{"formula": "PdPt4Au2", "sg": "Cmmm, orthorhombic", "xc": "DFT (r2SCAN)", "CIELAB lightness L*": 87, "CIELAB red-green coordinate a*": 0.00, "CIELAB b*": 4, "C* value in CIELAB color space": 4}
{"formula": "LaTaS4", "sg": "I41/amd, tetragonal", "xc": "r²SCAN+rVV10", "V_zz at the La nucleus [×10²¹ V/m²]": -0.66, "electric field gradient asymmetry η at the lanthanum nucleus": 0.00, "La quadrupolar coupling constant C_Q (absolute value) [MHz]": 3.30, "highest NQR transition frequency for La [MHz]": 0.708, "V_zz at the Ta nucleus [×10²¹ V/m²]": -6.67, "electric field gradient asymmetry η at the tantalum nucleus": 0.00}
{"formula": "C7H7MgNO6", "sg": "C2/c, monoclinic", "xc": "r²SCAN+rVV10", "elastic modulus c11 [GPa]": 145, "elastic modulus c12 [GPa]": 32.5, "elastic modulus c13 [GPa]": 8.5, "elastic modulus c22 [GPa]": 116, "elastic modulus c23 [GPa]": 17.0, "elastic modulus c33 [GPa]": 25.4}
{"formula": "La4CoPt", "sg": "C2/c", "xc": "DFT (r2SCAN)", "interband ε_2 at 0.5 eV": 70, "interband ε_2 at 0.75 eV": 47, "interband ε_2 at 1 eV": 33, "interband ε_2 at 1.25 eV": 25, "interband ε_2 at 1.5 eV": 19, "interband ε_2 at 2 eV": 16}